Calculated properties

| Compound | Space group | Method | Strong-absorption onset (α = 10 μm⁻¹) [eV] | Power reflection coefficient at 589 nm [%] | Refractive index at 589 nm | 589 nm extinction coefficient | Refractive index at 193 nm | 193 nm extinction coefficient |
|---|---|---|---|---|---|---|---|---|
| HfIn2Br5I | I4mm | r2SCAN+rVV10 | 3.163 | 17.75 | 2.456 | 0.000 | 1.532 | 1.469 |